First-principles data

Ho5PdSb2 in Pnma by r2SCAN+rVV10 -> net spin magnetisation M_spin of the non-4f electrons with SOC 0.89 μB per formula unit
Ca2NiCuSn4 in Amm2 by DFT-r2SCAN -> mean Bader atomic volume of calcium 15.3 Å^3, mean Bader atomic volume of nickel 18.0 Å^3, mean Bader atomic volume of copper 18.8 Å^3, mean Bader atomic volume of tin 30.0 Å^3